First-principles data

At the DFT-HSE06 level, a Bi atom occupying a Pb lattice site in a sheet of lead iodide (1 of 12 replaced) shows a calculated widest gap in the density of states around E_F of 2.582 eV, a total spin moment per cell of 1 μB and a maximum atom-resolved spin moment of 0.345 μB. At the HSEsol level, β-germanium nitride shows a calculated widest gap in the density of states around E_F of 3.670 eV and a calculated HOMO-LUMO gap of 3.670 eV.